DFT results

crystal; symmetry; theory; result
Pd6 Pt1 Si1; R-3, #148; r2SCAN; elastic tensor component C15 2.9 GPa
Rh2O3; Pbca; r2SCAN; "elastic tensor component C44 98.0 GPa; elastic tensor component C55 105 GPa; elastic tensor component C66 158 GPa"